Q: What does r²SCAN give for a (110)-oriented surface of Ga4PtIr3 (P4/mmm, #123) (film thickness 6.2 Å)?
A: The work function is 4.93 eV.